Simulation summary

Crystal; Space group; Method; Calculated band gap [eV]
Cu₃GaS₄; No. 31; DFT-r2SCAN; 0.00
Sr₂AlSbO₆; No. 225; DFT-HSE06; 4.13